- fluorinated rutile GeO2(110) surface (5.6 terminal F/nm², 5.6 bridging F/nm²), surface O atom (bonded to 3 Ge; 1.8 Å below the surface's top heavy atom; one of 12 alike): HSE06 ΔSCF on r2SCAN+rVV10 geometries (remark: its lab check passed, but had no case like this) oxygen 1s ionisation energy referred to the vacuum level and calibrated against one measured line 539.45 eV, ΔBE(O 1s) vs. the substrate peak 0.03 eV
- bare Cu(100), ordered monolayer of the amine C4H11N (R-NH2 → RNH2*, R = butyl), 4.51 molecules per nm², 2 per cell: BEEF-vdW on rev-vdW-DF2 geometries (remark: not checked against measurements; not every molecule is bonded to the surface) grafting energy per molecule from the vapour onto the ungrafted surface (favourable when negative) -0.68 eV
- tetragonal (P42/nmc) HfO2 doped with 6.25 at.% Ti (cation basis), -3% biaxial strain relative to the polar phase's (001) plane, lowest-energy orientation for this phase, one Hf30Ti2O64 SQS cell: r2SCAN (remark: not checked against measurements; the tetragonal cell is distorted, and is tetragonal only on average) minimum pseudocubic lattice parameter 4.861 angstrom, intermediate pseudocubic lattice parameter 5.085 angstrom, longest pseudocubic lattice constant 5.303 angstrom
- amorphous HfO2 film surface with an areal OH density of 6.7/nm², reaction O-H* + HfCp(NMe2)3 → O-Hf(NMe2)3* + CpH (HfCp(NMe2)3 = (cyclopentadienyl)tris(dimethylamido)hafnium), at a gas pressure of 10 Pa, in a 1.19 nm² simulation cell: transition-state theory on ωB97M-V//r2SCAN+rVV10 (remark: r2SCAN+rVV10 missed its lab check on sticking probabilities; a higher saddle may lie on the way; crowded by its periodic images; includes a rearrangement of the surface; one patch of a glass that a learned potential made; other bonds change too; with estimated vibrations) log10 of the net rate per site in s⁻¹ at 150 °C, for this reaction in the absence of competing ones -5.0, log10 of the net rate per site in s⁻¹ at 250 °C, for this reaction in the absence of competing ones -4.0, log10 of the net rate per site in s⁻¹ at 350 °C, for this reaction in the absence of competing ones -4.5, log10 of the net rate per site in s⁻¹ at 450 °C, for this reaction in the absence of competing ones -4.9
- densified SiO2 glass, one He atom, guest in the most stable position of one cell, its centre 3.01 Å from the nearest atom of the empty glass, nearest guest–host pair He–O at 3.01 Å: r2SCAN on r2SCAN+rVV10 geometries (remark: not checked against measurements; the glass is a bond-switching model) insertion energy (from the gas phase, negative when bound) 0.00 eV
- CTa in No. 225, nickel diffusion by exchange with a vacancy, C-site species + V_C pair, chemical-potential range cut off by elemental precipitation or spontaneous vacancies, stability against other compounds not imposed: RPBE on r2SCAN geometries (remark: the same calculation in r2SCAN missed its lab check; diffusion in real samples may be far faster) Ta-rich activation energy for diffusion via equilibrium vacancies 2.46 eV, C-rich activation energy for diffusion via equilibrium vacancies 2.87 eV
- zinc-blende GeSi in No. 216, interstitial zinc atom, chemically ordered alloy, most stable configuration at every charge state: r2SCAN (remark: not checked against measurements) isotropic elastic dipole in charge state +2 with the Fermi level at the VBM (positive for lattice expansion) 7.2 eV
- bare GaN(10-10), C atom (in C3H9Si; bonded to 3 H and Si; C-Si 1.86 Å; one of 2 alike) of the adsorbed product of the step SiMe3(NMe2) → SiMe3* + NMe2*, coverage 1.01 per nm²: r2SCAN ΔSCF on r2SCAN+rVV10 geometries (remark: its lab check passed, but had no case like this; the product may have lower forms) C 1s binding energy (referenced to the vacuum level of the adsorbate-free surface, calibrated to one measured line) 288.62 eV
- Cl⁻ + SiHFBr⁺ ion-pair channel of gas-phase SiHFClBr under electron impact: ωB97M-V//ωB97X-D3(BJ) (remark: not checked against measurements) 0 K thermochemical threshold energy 9.11 eV
- Si32P4O74 supercell representing PSG with Si/P = 8, reaction Si-O + HF → Si-F + H-O of one molecule with one Si-O bond, transition structure for scission of a representative 1.6 Å bond in a 156° Si–O–Si bridge, target Si bound to 4 O, departing O to 2 Si: r2SCAN+rVV10 (remark: the glass is a bond-switching model) magnitude of the imaginary frequency with all other glass atoms fixed 147 cm^-1, internuclear distance r between the attacked silicon and the leaving oxygen 1.78 angstrom, Si–F_mol distance at the attacked Si 1.89 angstrom, internuclear distance r from the transferred H to the F of the attacking molecule 1.40 angstrom, d(O_leaving–H_transferred) 1.06 angstrom
- a-In-Ga-O (cation ratio In:Ga = 3:1), In atom (neighbours O at 2.07, 2.10, 2.13, 2.17, 2.19 and 2.37 Å; nearest metal Ga at 3.09 Å; 5.01 Å from the defect) at an O vacancy (charge +1; the missing O was bonded to 3 In and 1 Ga; nearest metals In at 2.1 Å, In at 2.1 Å, Ga at 2.4 Å, In at 2.6 Å and In at 3.6 Å): LAK on r2SCAN geometries (remark: a learned potential made the glass; it may ionize in a larger cell; this form is never the stable one in HSE06) spin-up minus spin-down s-electron count in the atomic PAW sphere 0.004 electrons, l = 1 projected spin population in the atom's PAW augmentation sphere 0.003 electrons, d contribution to the atomic spin moment inside the PAW sphere 0.001 electrons
- polar o-HfO2 with 6.25% of the cations replaced by Al and 1.56% of the O sites left vacant as compensation, (001) thin film, in-plane biaxial strain +2%, one Hf30Al2O63 quasirandom supercell, homogeneous ferroelectric switching with the path passing through the tetragonal polymorph: LDA (remark: not checked against measurements; the tetragonal structure is no minimum here, so the path may pass by others) polarisation switching barrier 40.4 meV per formula unit, energy of the polarization-reversed state with respect to the starting state, for a fixed dopant arrangement 33.0 meV per formula unit, Ps = ΔP/2 along the c axis 41.4 μC/cm²